Simulation summary

According to B3LYP-D4/C-PCM, the intermediate in the aqueous cleavage of the Si-N bond of Si(NH2)3-NH2 (a cluster model of silicon nitride) by F⁻ (no further explicit waters, etchant at 1 mol/L, associative path; at this point: adduct) has a distance between the central Si and the leaving N of 1.765 Å, a new Si–F bond length of 1.832 Å and an angle subtended at the central atom by the added group and the leaving group of 87 deg.
According to B3LYP-D4/C-PCM, the third transition state in the aqueous cleavage of the Si-N bond of Si(NH2)(OH)2-N(SiH3)2 (a cluster model of silicon nitride) by two HF (3 further explicit waters, etchant at 1 mol/L, its parts already together, associative path; at this point: 2 H transfers) has a distance between the central Si and the leaving N of 1.838 Å and an absolute value of the imaginary frequency of 629 1/cm.
According to B3LYP-D4/C-PCM, the second intermediate in the aqueous cleavage of the Si-N bond of SiCl(OH)2-NHSiH3 (a cluster model of nitride with leftover Cl) by OH⁻ with N(CH3)4⁺ (3 further explicit waters, etchant at 1 mol/L, its parts already together, associative path; at this point: adduct) has a distance between the central Si and the leaving N of 1.989 Å.
At the B3LYP-D4/C-PCM level, the second TS of Si-N bond breaking in the Si₃N₄ model cluster Si(NHSiH3)F2-NHSiH3 by H3PO4 together with H3O⁺ in aqueous solution (3 further explicit waters, etchant at 1 mol/L, its parts already together, associative path; at this point: Si-N breaks) (remark: the vibrations don't confirm a saddle) shows a distance between the central Si and the leaving N of 3.260 Å and an absolute value of the imaginary frequency of 18 1/cm.
At the B3LYP-D4/C-PCM level, the third transition state in the aqueous cleavage of the Si-N bond of Si(OH)3-NHSi(NH2)3 (a cluster model of silicon nitride) by HF with H3O⁺ (3 further explicit waters, etchant at 1 mol/L, its parts already together, associative path; at this point: Si-N breaks) shows a distance between the central Si and the leaving N of 2.330 Å and an absolute value of the imaginary frequency of 136 1/cm.
At the B3LYP-D4/C-PCM level, the intermediate along the H3O⁺-driven acid-hydrolysis pathway for cleaving the Si-N linkage of SiF3-N(CH3)2 (cluster model for SiCN) in aqueous medium (3 further explicit waters, etchant at 1 mol/L, associative path; at this point: adduct) shows a distance between the central Si and the leaving N of 1.953 Å, a new Si–O bond length of 1.665 Å and an angle subtended at the central atom by the added group and the leaving group of 89 deg.
According to B3LYP-D4/C-PCM, the second transition state in the aqueous cleavage of the Si-N bond of SiCl(OH)2-NHSiH3 (a cluster model of nitride with leftover Cl) by H2PO4⁻ (3 further explicit waters, etchant at 1 mol/L, associative path; at this point: H transfer) has a distance between the central Si and the leaving N of 1.796 Å and an absolute value of the imaginary frequency of 939 1/cm.
At the ωB97X-D3(BJ) level, the transition state of the gas-phase silylation Zr(N(CH3)2)4 + Si2H6 → Zr(N(CH3)2)3(SiH3) + SiH3N(CH3)2 (singlet path) shows a d(Si–N) of the forming bond of 1.86 Å and a forming-bond Si-N Mayer BO of 0.75.